crystal; symmetry; system; theory; remark; result
gaseous SiMe2Cl2; -; name: dichlorodimethylsilane; PBE0-D3(BJ)//ωB97X-D3(BJ); not checked against measurements; "vertical ionization energy 10.50 eV; adiabatic ionisation energy 10.06 eV"
Ag5 cluster adsorbed on clean TiC(100); -; unreacted with the surface; RPBE; the same calculation in r2SCAN+rVV10 missed its lab check; energy of the heaped or upright form less the flat-lying form -0.17 eV
*CH2C(O)O → *CHC(O)O + *H over Rh(211); -; -; RPBE//rev-vdW-DF2; not checked against measurements; surface reaction energy ΔE, each adsorbate in its own cell 0.20 eV
rock-salt TiN; Fm-3m; Zr on Ti's site; GGA-PBEsol; not checked against measurements; "change in defect formation energy at -1.5% volumetric strain under hydrostatic deformation 162 meV; change in defect formation energy at +1.5% volumetric strain under hydrostatic deformation -155 meV; formation energy relative to the unstrained crystal at -2% biaxial strain in the (001) plane 372 meV; formation energy relative to the unstrained crystal at +2% biaxial strain in the (001) plane -307 meV; formation energy relative to the unstrained crystal at -1% strain under [100] uniaxial stress 74 meV; formation energy relative to the unstrained crystal at +1% strain under [100] uniaxial stress -67 meV"
outward O diffusion at Al3Ti(110) (Al-terminated); -; 1.4 O atoms/nm², from its most stable site up to 2.15 Å deep to that on the surface; RPBE on rescaled rev-vdW-DF2 geometries; not checked against measurements; overall activation energy (no ZPE) 0.33 eV
gas-phase dissociation Ge(NMe2)3 → Ge(NMe2)2 + NMe2; -; -; B2GP-PLYP-D3(BJ)//ωB97X-D3(BJ); not checked against measurements; bond dissociation energy (BDE) at 0 K 1.08 eV
polar orthorhombic (Pca21) HfO2 with Ni on 3.12% of the cation sites and compensating vacancies on 1.56% of the O sites; -; stress-free, one quasi-random Hf31NiO63 cell, single domain, axis 1 the long one and 3 along the polarization as counted from fluorite; r²SCAN; not checked against measurements; "elastic stiffness constant C44 90 GPa; elastic stiffness constant C55 85 GPa; elastic stiffness constant C66 124 GPa"
hexagonal titanium diboride; P6/mmm, hexagonal; H bound to the B vacancy, H next to 1 B; r²SCAN; not checked against measurements; "Eb of interstitial H to the vacancy (no ZPE, Eb > 0 for attraction) 1.74 eV; ZPE-corrected binding energy of interstitial hydrogen to the vacancy (positive for attraction) 1.79 eV"
C54 TiSi2(001)/TiSi2(001) interface with 28.8 O atoms/nm²; -; listed from the bottom up, close-packed rows parallel, with a the shortest axis and c the longest; r²SCAN + Landauer transport; "this method missed its lab check on sharp joins of pure metals; an idealized interface; tunneling, so only an order of magnitude; it has moments that may be an artifact; a lower structure may exist"; "RA_↑ 2700 fΩ m²; specific resistance for spin-down electrons 2350 fΩ m²"
gaseous ZrCl4(NMe3); -; -; PBE0-D3(BJ); -; "d(Zr-Cl), centre to ligand 2.354 Å; d(Zr-N), centre to ligand 2.501 Å; IAO atomic charge at the Zr center 1.28 e; QTAIM charge on the central Zr 2.41 e"
reaction Zn(C2H5)(acac)* → Zn(acac)* + C2H5* on Ni(111); -; acac: acetylacetonate; rev-vdW-DF2; this method puts whole depositions too far uphill; surface reaction energy ΔE, each adsorbate in its own cell -0.17 eV
O vacancy in the vicinity of the a-Al2O3/a-ZrO2 interface; -; 0.6 Å into the amorphous ZrO2 from interface 2, at a site bonded to 1 Al + 3 Zr; HISS; "one site in one model; a nearby site is lower; a lower state of another sort isn't counted; a lower structure may be missing; the same calculation in HSE06 missed its lab check"; (+2/0) charge transition level above the VBM of amorphous ZrO2 4.14 eV